trigonal Al1 Cu2 Ga1 O4 [P-3m1], neutral Ga-on-Cu antisite defect, 32-atom cell
functional: DFT-PBEsol
average outward displacement of the defect's nearest neighbors: 0.109 angstrom
largest displacement magnitude among host-lattice atoms: 0.117 angstrom

CuCr2S4 [I41/amd], neutral Cu-on-Cr antisite, 28-atom cell
functional: DFT-PBEsol
average outward displacement of the defect's nearest neighbors: 0.039 angstrom
largest displacement magnitude among host-lattice atoms: 0.061 angstrom